compound	space group	method	result
Cu4OF5	P2/c	r²SCAN+U	shortest Cu–O bond length 1.90 Å; shortest Cu–F bond length 1.92 Å
Cs2PuCl4	I4/mmm	r²SCAN+U	shortest Pu–Cl bond length 2.81 Å; shortest Cs–Cl bond length 3.41 Å
Mg8NiPt2	C2/m	r²SCAN	shortest Mg–Ni bond length 2.62 Å; shortest Mg–Pt bond length 2.66 Å
Pd4Pt3Ag2	C2/m	r²SCAN	closest Ag–Ag contact distance 2.75 Å; closest Pd–Pd contact distance 2.75 Å; closest Pt–Pt contact distance 2.75 Å
CsCe2S6	Immm	r²SCAN+rVV10	closest S–S contact distance 2.09 Å; shortest Ce–S bond length 2.80 Å; shortest Cs–S bond length 3.54 Å
YMo2Ga2	I4/mmm	r²SCAN	closest Ga–Ga contact distance 2.46 Å; shortest Mo–Ga bond length 2.64 Å; shortest Y–Ga bond length 3.00 Å
Pb4Ti3TeO13	R3m	r²SCAN	shortest Te–O bond length 1.92 Å; shortest Ti–O bond length 1.93 Å; shortest Pb–O bond length 2.28 Å
LaNi4Ge2	I4/mcm	r²SCAN	closest Ni–Ni contact distance 2.38 Å; shortest Ni–Ge bond length 2.45 Å; shortest La–Ni bond length 2.95 Å
CdCo(AsO4)(OH)	Pnma	r²SCAN+U	shortest H–O bond length 0.98 Å; shortest As–O bond length 1.69 Å; shortest Co–O bond length 1.99 Å; shortest Cd–O bond length 2.16 Å
YCrF5	P21/c	r²SCAN+U	shortest Cr–F bond length 1.95 Å; shortest Y–F bond length 2.15 Å
LaPdGeP	P4/nmm	r²SCAN	shortest Ge–P bond length 2.30 Å; shortest Pd–Ge bond length 2.49 Å; shortest La–P bond length 2.99 Å
CsScPo2	P63/mmc	r²SCAN+rVV10	shortest Sc–Po bond length 3.04 Å; shortest Cs–Po bond length 3.81 Å
PdAlTe2	R3m	r²SCAN+rVV10	shortest Pd–Al bond length 2.58 Å; shortest Pd–Te bond length 2.67 Å
BaLaGaSe4	P21/m	r²SCAN+rVV10	shortest Ga–Se bond length 2.38 Å; shortest La–Se bond length 3.01 Å; shortest Ba–Se bond length 3.19 Å
Y2Cu2O5	C2/m	r²SCAN	shortest Cu–O bond length 1.88 Å; shortest Y–O bond length 2.26 Å
Sc3O2Se2	C2/m	r²SCAN	shortest Sc–O bond length 2.09 Å; shortest Sc–Se bond length 2.69 Å